Calculated properties

formula	space group	system	functional	remark	result
α-PdCl<sub>2</sub>(110)	-	reaction Pd(OH)2* → Pd vacancy + Pd(OH)2(g) at a top Pd atom (originally bonded to 4 Cl), surface unit cell of 1.55 nm²	HSE06-D3(BJ)//r²SCAN+rVV10	not checked against measurements	energy cost of releasing the etch product from the surface into the gas phase 5.52 eV
amorphous mixed oxide of indium, gallium and zinc in the atomic proportions 2:1:3	-	O atom (bonded to 1 In and 2 Ga; 3.97 Å from the defect) at interstitial H (charge -1; as a hydroxyl; nearest metals Zn at 2.3 Å, Zn at 2.3 Å, Zn at 2.5 Å, Zn at 2.6 Å and Zn at 2.8 Å)	LAK on r²SCAN geometries	such values missed their lab check; a learned potential made the glass; metals trap two of the electrons, and in HSE06 such forms are almost never as stable as charge +1; includes a lasting rearrangement of the glass	¹⁷O quadrupolar coupling constant C_Q 4.02 MHz
wurtzite GaN	P63mc	Be on Ga's site next to a vacancy of N, charge 0, C3v symmetry, atom: the defect's Be, with 3 N as neighbours	DFT (r2SCAN)	-	Einstein frequency along the stiffest axis (all other atoms fixed) 667 cm-1; Einstein wavenumber along the intermediate principal axis (all other atoms fixed) 660 cm-1; single-atom vibrational frequency in the softest direction with all other atoms frozen 475 cm-1
amorphous phase of GeSe<sub>2</sub>	-	reaction Ge-Se + H2O → Ge-OH + H-Se of one molecule with one Ge-Se bond, lowest value found among bonds of this type	rev-vdW-DF2 on r²SCAN+rVV10 geometries	the same calculation in r2SCAN+rVV10 missed its lab check on reaction energies; a learned potential made the glass	net reaction energy E<sub>rxn</sub> (reference: molecule in vacuum and empty glass matrix, negative values favorable) -0.16 eV
substrate-free ZrO<sub>2</sub> film 6 cation layers thick, cut parallel to the (101) plane of the tetragonal P42/nmc crystal	-	indexed on a 3.6 × 3.6 × 5.2 Å cell, with 2 H2O taken up on each face, doped with 1 Sr for Zr and 1 O vacancy per 45 Å² cell, dopants in the second cation layer	PBEsol on r²SCAN+rVV10 geometries	not checked against measurements; includes a lasting rearrangement of the host	ΔE<sub>sol</sub> (host + rock-salt SrO → doped host + monoclinic ZrO<sub>2</sub>) -0.426 eV per Sr
adsorbate-free RuAl(110)	-	ordered monolayer of the phosphonic acid C6H6F9O3P (R-PO(OH)2 → RPO3H* + ½ H2, R = 1H,1H,2H,2H-perfluorohexyl), 1-molecule cell, 2.66 molecules/nm²	r²SCAN+rVV10 on rev-vdW-DF2 geometries	this kind of calculation missed its lab check; r2SCAN+rVV10's magnetism here may be an artefact; such changes were mostly too negative	coating-induced work function change -0.11 eV
Cu	#225	randomly distributed substitutional Zr on Cu sites, 2.9 defects per 100 lattice sites, static lattice, directionally averaged	r²SCAN + Kubo-Greenwood on PBEsol geometries	-	electrical resistivity in the T → 0 limit 29.8 uOhm cm; specific residual resistivity of the defects ρ<sub>0</sub>/c 10 μΩ cm per % of sites
gas-phase ligand-exchange TS for NbI<sub>5</sub> + SiH<sub>2</sub>Cl<sub>2</sub> → NbHI<sub>4</sub> + SiHCl<sub>2</sub>I	-	reaction path with 2S+1 = 1	ωB97X-D3(BJ)	-	imaginary-mode wavenumber (magnitude) 50 cm-1; Nb–Si bond length (additional bond between the reactants) 3.27 Å; Mayer bond index of the additional Nb–Si bond joining the two reactants 0.22; q<sub>Hirshfeld</sub> (first reactant fragment) 0.16 e
a (110) superlattice of perovskite BaTiO3 and BaSnO3	-	1 and 1 cation planes in turn, stress-free, space group P4mm, pseudocubic axes a ≤ b	PBEsol on r²SCAN+rVV10 geometries	not checked against measurements	site-averaged aa component of the Ti Born effective charge tensor 5.86 e; bb component of the Born effective charge tensor averaged over Ti sites 5.86 e; average Born effective charge of Ti along the c axis 5.23 e; site-averaged aa component of the O Born effective charge tensor -2.75 e; bb component of the Born effective charge tensor averaged over O sites -2.75 e; average Born effective charge of O along the c axis -2.57 e
I/Si(111), coverage 2.6 I nm⁻², adsorbed on the clean 2×2 adatom/rest-atom reconstruction	-	reaction I(g) → I(surface), surface unit cell of 1.53 nm²	r²SCAN+rVV10	this method missed its lab check on metals; a rebuilt layer, which a real surface needn't reach	average reaction energy from zero to this coverage -3.13 eV
amorphous SiO<sub>2</sub> with 4.1 × 10¹⁴ F atoms/cm²	-	etch step (*O)3SiF + CHF3(g) → (*O)2SiF2 + *OCHF2 (CHF3 breaking the Si-O back bond), site: Si, initial bonds: F 1.56 Å, O 1.61 Å, O 1.62 Å, O 1.64 Å, bond broken: 1.64 Å, cell area: 1.45 nm²	transition-state theory on HSE06-D3(BJ)//r²SCAN+rVV10 with a ωB97M-V cluster correction	r2SCAN+rVV10 missed its lab check on barriers; a lower path may exist; one patch of a glass that a learned potential made; one site of one small amorphous model; the surface is metastable, as it has a lower form	log10 of the reaction rate per free site in s⁻¹ from the gas phase at 1 Torr and 25 °C -44.5; log10 of the reaction rate per free site in s⁻¹ from the gas phase at 1 Torr and 250 °C -24.5; log10 of the reaction rate per free site in s⁻¹ from the gas phase at 1 Torr and 600 °C -13.7; log10 of the rate constant in s⁻¹ for reaction from the adsorbed state at 25 °C -38.8; log10 of the rate constant in s⁻¹ for reaction from the adsorbed state at 250 °C -17.0; log10 of the rate constant in s⁻¹ for reaction from the adsorbed state at 600 °C -5.3
fluorinated alpha-Al<sub>2</sub>O<sub>3</sub>(0001), 15.3 F/nm²	-	ligand transfer F* + SiCl(CH3)3 → Cl* + SiF(CH3)3, which hands Cl to a top Al atom (originally bonded to 3 O and 3 F), surface unit cell of 1.37 nm²	ωB97M-V//r²SCAN+rVV10	not checked against measurements; a surface atom is also pulled from its site; the product has a lower form	reaction energy from the separated reactants to the separated products 2.36 eV; product desorption energy 0.99 eV
4H-SiC	-	As atom occupying a Si lattice site paired with a F interstitial defect, 4H polytype, charge 0, on the Si site with 4 C at 1.88 to 1.89 Å, atom: F with 3 Si at 1.87 to 1.90 Å and 6 C at 2.26 to 2.31 Å, part of the defect	DFT (r2SCAN)	-	ground-state q<sub>Bader</sub>(F) -0.97 e
isolated C adatom on single-layer hexagonal BN	-	-	r²SCAN+rVV10	the adatom is metastable, as it's lower once it enters or rearranges the surface	closest N separation at the energetically most favourable adsorption site 1.61 Å; elevation above the unadsorbed surface's outermost atom at the energetically lowest site 1.75 Å; QTAIM (Bader) charge at the minimum-energy site -0.24 e; magnitude of the adatom's Hirshfeld magnetic moment (spin only) at the lowest-energy site 1.32 μB
two-step (AB) thermal ALD of Ir on single-crystal Ir(100), A = IrF<sub>6</sub>, B = Si<sub>2</sub>H<sub>6</sub>	-	doses: 10 Pa for 2 s then 100 Pa for 10 s, with 5 s purges	a mean-field microkinetic model on rev-vdW-DF2 (worse than guessing on published processes)	this model missed its lab check; some by-products' volatility is assumed; no growth of Ir, with solid Ir3Si4 favoured; that may be false, as this functional puts deposition too far uphill	net Ir growth per cycle at 100 °C 0.00 atoms/nm²
a-Al<sub>2</sub>O<sub>3</sub> on a-InGa<sub>3</sub>Zn<sub>2</sub>O<sub>8</sub>	-	O atom (bonded to 1 O at 1.45 Å, 1 Ga at 1.97 Å and 1 In at 2.23 Å; 3.3 Å from the defect's centre; 3.2 Å into the amorphous InGa3Zn2O8 from the interface) at a Ga vacancy with added H (charge 0; 1.5 Å into the amorphous InGa3Zn2O8 from the interface) in a stack	HSE06 ΔSCF	atoms' shifts narrowly missed their lab check; one small model of the interface; includes a wider rearrangement of the stack; atoms move off their sites	O 1s chemical shift relative to the same atom in the absence of the defect 2.27 eV
half-OH, half-H terminated Ge(100)-(2×1) surface (one of each per dimer, every OH on the same side of the row) with Cl in place of 0.8 OH per nm²	-	reaction OH(surface) + 1/2 Cl2(g) → Cl(surface) + 1/2 O2(g) + 1/2 H2(g), surface unit cell of 1.28 nm²	RPBE//r²SCAN+rVV10	r2SCAN+rVV10 missed its lab check on metals	average reaction energy from zero to this coverage 0.88 eV
amorphous indium-zinc oxide (1:1 In:Zn)	-	O atom (bonded to 3 In and 1 Zn at 2.10 to 2.24 Å), defect-free, melt-quenched sample 6	DFT (r2SCAN)	such values missed their lab check; a learned potential made the glass	¹⁷O quadrupolar coupling constant C_Q 2.66 MHz; quadrupole asymmetry parameter η 0.41
amorphous mixed oxide of indium, gallium and zinc in the atomic proportions 1:3:2	-	O atom (neighbours Ga at 1.85 Å (which has 4 O), Ga at 1.88 Å (4 O), Zn at 1.96 Å (4 O); 3.54 Å from the defect) at an O vacancy (charge 0; the missing O was bonded to 1 Ga and 3 Zn; nearest metals Zn at 1.2 Å, Ga at 1.4 Å, Zn at 3.0 Å, Zn at 3.2 Å and Ga at 3.2 Å)	LAK ΔSCF on r²SCAN geometries	not checked against measurements; a learned potential made the glass; includes a lasting rearrangement of the glass	ΔBE(O 1s) relative to the O mean in the defect-free film -0.04 eV
rutile TiO<sub>2</sub>	-	Ga atom occupying a Ti lattice site paired with the O vacancy, q = +2, S = 1/2, approximately C1 symmetry	r²SCAN on HSE06 geometries	-	total spin population on the Ga atoms -0.01 electrons; total spin population on the O atoms 1.07 electrons; total spin population on the Ti atoms -0.06 electrons
Mo(CH<sub>3</sub>C(O)CHC(CH<sub>2</sub>)O)(acac)(ads) → Mo(acac)(ads) + CH<sub>3</sub>C(O)CHC(CH<sub>2</sub>)O(ads) on Mo(111)	-	acac: acetylacetonate	rev-vdW-DF2	close to its periodic image, so may depend on the cell's size; the barrier may be far too high, as the path may not begin at the reactant's lowest pose	Mo–O distance in the transition state, breaking bond 2.48 Å; transition-state imaginary-mode wavenumber with immobile slab atoms, sign dropped 59 cm-1; net Bader charge of the adsorbate at the transition state -2.46 e; ZPE correction to the forward barrier 0.00 eV
HfC	Fm-3m	in shear on (111) along [11-2], other stresses relaxed	DFT (r2SCAN)	past the first instability in r2SCAN	volume strain ε<sub>V</sub> under 21% applied shear strain 3.9 %; volume strain ε<sub>V</sub> under 24.5% applied shear strain 5.3 %; volume strain ε<sub>V</sub> under 28% applied shear strain 6.8 %; volume strain ε<sub>V</sub> under 31.5% applied shear strain 8.5 %; volume strain ε<sub>V</sub> under 35% applied shear strain 10.3 %; volume strain ε<sub>V</sub> under 38.5% applied shear strain 12.3 %
bare GaP(110)	-	etch step *GaCl2 + Cl2(g) → *GaCl2-Cl + Cl (on 1 P), where Cl is shared with Ga (Cl2 splitting its Cl-Cl bond; once the site has reacted with 2 Cl2), 1.25 nm² cell	r²SCAN+rVV10	-	change in outward dipole moment per cell from the initial surface to the adsorbed products 0.00 e Å
the first intermediate in the aqueous cleavage of the Ge-Ge bond of Ge(OH)3-GeH3 (a cluster model of germanium) by water (helped by H3PO4)	-	3 further explicit waters, etchant at 1 mol/L, associative path; at this point: adduct	ωB97M-V/SMD//B3LYP-D4	-	bond order (Wiberg) of the Ge–Ge linkage to the departing fragment 0.91; intrinsic atomic orbital partial charge on the central germanium atom 1.30 e; net atomic charge of the leaving Ge from IAO population analysis 0.33 e